Calculated properties

Calculations on TlPN$_2$ [Fd$\bar{3}$m] with r2SCAN yield a ΔE$_f$ of -0.17 eV atom⁻¹.
With PBEsol, we obtain for LiCaZrAu [F$\bar{4}$3m] a ΔE$_f$ of -0.15 eV atom⁻¹.
Calculations on HfTiGe$_2$ [P2/m] with r2SCAN yield a ΔE$_f$ of -0.48 eV atom⁻¹.
Calculations on CaAgInSi2 [I-4m2] with mBEEF yield a ΔE$_f$ of -0.14 eV atom⁻¹.
With MACE-MPA-0+D3(BJ) (machine-learned potential), we obtain for Sb$_2$Se$_2$ICl [C2/m] a ΔE$_f$ of -0.55 eV atom⁻¹.
Calculations on LiNbIrGa [F$\bar{4}$3m] with r2SCAN yield a ΔE$_f$ of -0.70 eV atom⁻¹.
With GAM, we obtain for calcium tellurate [P2/c] (remark: doubtful: it includes the strain energy of another functional's geometry) a ΔE$_f$ of -1.59 eV atom⁻¹.
With r2SCAN+SOC, we obtain for ZnAl2SnP4 [I-42m] a ΔE$_f$ of -0.51 eV atom⁻¹.
With HSE06, we obtain for CaGa$_2$S$_2$Se$_2$ [Cccm] a ΔE$_f$ of -1.19 eV atom⁻¹.
Calculations on ScAl2N3 [Immm] with PBEsol yield a ΔE$_f$ of -1.55 eV atom⁻¹.
Calculations on LaY$_2$Cd [P4/mmm] with PBEsol yield a ΔE$_f$ of -0.17 eV atom⁻¹.
With PBEsol, we obtain for RbAuSeTe$_2$ [C2/c] a ΔE$_f$ of -0.38 eV atom⁻¹.
Calculations on YMgAl$_4$ [F$\bar{4}$3m] with r2SCAN yield a ΔE$_f$ of -0.28 eV atom⁻¹.
With MACE-MPA-0 (machine-learned potential), we obtain for Li$_2$BaO$_2$ [P$\bar{3}$m1] a ΔE$_f$ of -2.07 eV atom⁻¹.
With PET-OMat-S (machine-learned potential), we obtain for Cd$_3$Te$_2$Se [Cm] a ΔE$_f$ of -0.51 eV atom⁻¹.
Calculations on HfAg$_2$ [P4/nmm] with optB88-vdW yield a ΔE$_f$ of -0.07 eV atom⁻¹.